Calculated properties

| Crystal | System | Theory | Result |
|---|---|---|---|
| ZrBr4 on α-cristobalite SiO2(101) with 4.9 single silanols per nm² | adsorbed as the whole molecule, 0.61 per square nanometre | r2SCAN+rVV10 | min. d(Zr–O), adsorbate Zr to surface O 2.33 Å; minimum H-bond length, surface O-H···Br (H···acceptor distance) 2.53 Å; largest adsorption-induced change in Br-Zr bond length 0.111 Å |
| ZrCp(NMe2)3 adsorbed on Ru(0001), with a quarter layer of O in hcp hollows (2×2) | adsorbed as the whole molecule, 0.99 per square nanometre | vdW-DF2 | min. d(Zr–O), adsorbate Zr to surface O 2.31 Å |